formula	space group	case	functional	remark	a_iso(²⁷Al) [MHz]	axial part b of the aluminum-27 hyperfine interaction (A∥ = A_iso + 2b) [MHz]
wurtzite AlN	P63mc	C on N's site next to S on N's site, charge +1, spin 1/2, about Cs symmetry, nucleus: Al with 3 N at 1.87 to 1.89 Å and 1 C at 2.03 Å, 2.03 Å from the atom with the most spin	r2SCAN on HSE06 geometries	the isotropic part lacks core polarization	44.0	14.7